DFT results

BaEu2ZnO5 (space group Pnma) by GGA-PBE → formation energy -2.47 eV per atom
InF3 (space group R-3c) by rVV10 → formation energy -2.59 eV per atom [experiment: formation enthalpy = -1189 kJ/mol]